DFT results

[DD-RSH-CAM with spin-orbit coupling] cristobalite-like germanium(IV) selenide in I-42d: computed excess of the least direct gap over the band gap by DD-RSH-CAM = 0.37 eV
[DD-RSH-CAM with spin-orbit coupling] AlMg2CaSrLiN4 in P21/m: computed excess of the least direct gap over the band gap by DD-RSH-CAM = 0.00 eV
[DD-RSH-CAM with spin-orbit coupling] BiTl3I6 in P21/c: computed excess of the least direct gap over the band gap by DD-RSH-CAM = 0.03 eV
[DD-RSH-CAM with spin-orbit coupling] zinc telluride (ZnTe) in P42/mnm: computed excess of the least direct gap over the band gap by DD-RSH-CAM = 0.02 eV
[DD-RSH-CAM with spin-orbit coupling] CaBaSi in Pnma: computed excess of the least direct gap over the band gap by DD-RSH-CAM = 0.00 eV
[DD-RSH-CAM with spin-orbit coupling] Al4Ga2O9 in P-3c1: computed excess of the least direct gap over the band gap by DD-RSH-CAM = 0.04 eV
[DD-RSH-CAM with spin-orbit coupling] Al2TeS4 in I4/m: computed excess of the least direct gap over the band gap by DD-RSH-CAM = 0.31 eV
[DD-RSH-CAM with spin-orbit coupling] AlScHgSiO6 in C2: computed excess of the least direct gap over the band gap by DD-RSH-CAM = 0.14 eV
[DD-RSH-CAM with spin-orbit coupling] GeSeS in P-1: computed excess of the least direct gap over the band gap by DD-RSH-CAM = 0.35 eV
[DD-RSH-CAM with spin-orbit coupling] ordered Bi2Se1.5S1.5 in Pmc21: computed excess of the least direct gap over the band gap by DD-RSH-CAM = 0.01 eV
[DD-RSH-CAM] Mg22Ti6O27 in P2/m: computed excess of the least direct gap over the band gap by DD-RSH-CAM = 0.05 eV
[DD-RSH-CAM with spin-orbit coupling] Mg3Sr2Se5 in R-3m: computed excess of the least direct gap over the band gap by DD-RSH-CAM = 0.12 eV
[DD-RSH-CAM with spin-orbit coupling] Mo2WTe6 in Cmcm: computed excess of the least direct gap over the band gap by DD-RSH-CAM = 0.11 eV
[DD-RSH-CAM with spin-orbit coupling] (NH4)2Cd(NH3)2(C2O4)Cl2 in P-1: computed excess of the least direct gap over the band gap by DD-RSH-CAM = 0.34 eV
[DD-RSH-CAM with spin-orbit coupling] Th3Sb2F6 in P-62m: computed excess of the least direct gap over the band gap by DD-RSH-CAM = 0.00 eV
[DD-RSH-CAM with spin-orbit coupling] GaInZn2O5 in P63/mmc: computed excess of the least direct gap over the band gap by DD-RSH-CAM = 0.00 eV
[DD-RSH-CAM with spin-orbit coupling] InScAgLiO4 in P21/m: computed excess of the least direct gap over the band gap by DD-RSH-CAM = 0.02 eV
[DD-RSH-CAM with spin-orbit coupling] BeSiAs2 in P-4m2: computed excess of the least direct gap over the band gap by DD-RSH-CAM = 0.33 eV
[DD-RSH-CAM with spin-orbit coupling] ordered In0.5Al0.5Cl2 in P212121: computed excess of the least direct gap over the band gap by DD-RSH-CAM = 0.08 eV
[DD-RSH-CAM] C2O5F2 in P41212: computed excess of the least direct gap over the band gap by DD-RSH-CAM = 0.05 eV
[DD-RSH-CAM with spin-orbit coupling] ZnCaCs2Cl6 in Fm-3m: computed excess of the least direct gap over the band gap by DD-RSH-CAM = 0.00 eV
[DD-RSH-CAM with spin-orbit coupling] hexagonal digallium trisulfide in P61: computed excess of the least direct gap over the band gap by DD-RSH-CAM = 0.00 eV
[DD-RSH-CAM with spin-orbit coupling] GaSrLiN2 in P-1: computed excess of the least direct gap over the band gap by DD-RSH-CAM = 0.00 eV
[DD-RSH-CAM with spin-orbit coupling] PdMgTeO6 in P-31c: computed excess of the least direct gap over the band gap by DD-RSH-CAM = 0.04 eV